We ran r²SCAN on La2Pt3AgSn4 (space group P-4m2) and found that its ρλ product along the least favorable axis is 22.1 ×10⁻¹⁶ Ω m².
We ran r²SCAN on HfZrZnAl (space group I-4m2) and found that its ρλ product along the least favorable axis is 24.9 ×10⁻¹⁶ Ω m².
We ran r²SCAN on MoCr2Ni9 (space group P4/mmm) and found that its ρλ product along the least favorable axis is 22.3 ×10⁻¹⁶ Ω m² and its spin polarization P of the electric current is 49 %.
When Zr3Fe2Pd2As4 (space group Pm) is calculated with r²SCAN, the ρλ product along the least favorable axis is 155 ×10⁻¹⁶ Ω m² and the spin polarization P of the electric current is -26 %.
When Pt5ZnTe (space group P4/mmm) is calculated with r²SCAN, the ρλ product along the least favorable axis is 51.3 ×10⁻¹⁶ Ω m².
We ran r²SCAN on MnRh (space group Cmmm) and found that its ρλ product along the least favorable axis is 19.5 ×10⁻¹⁶ Ω m² and its spin polarization P of the electric current is -17 %.
We ran r²SCAN on MgZr6In (space group P4/mmm) and found that its ρλ product along the least favorable axis is 18.5 ×10⁻¹⁶ Ω m².
We ran r²SCAN on Fe3Ni12Cu (space group P4/mmm) and found that its ρλ product along the least favorable axis is 11.0 ×10⁻¹⁶ Ω m² and its spin polarization P of the electric current is 72 %.
When Nb2CoPt5 (space group Amm2) is calculated with r²SCAN, the ρλ product along the least favorable axis is 40.3 ×10⁻¹⁶ Ω m².
When ScPd2In2 (space group P-3m1) is calculated with r²SCAN, the ρλ product along the least favorable axis is 22.6 ×10⁻¹⁶ Ω m².
We ran r²SCAN on ZrRhCu (space group Cmcm) and found that its ρλ product along the least favorable axis is 15.5 ×10⁻¹⁶ Ω m².
When Zr2PdAl6 (space group P-3m1) is calculated with r²SCAN, the ρλ product along the least favorable axis is 39.2 ×10⁻¹⁶ Ω m².